We ran r2SCAN on Te substituting for Cl (2-fold site) in Cd3AsCl2Br (Pm) (1 in 8) and found that its lattice constant a is 7.049 Å, its lattice constant b is 4.493 Å, its lattice constant c is 7.357 Å, its mean distance from the doped site to its 2 nearest neighbours is 2.794 Å and its change in volume per atom is -1.300 %.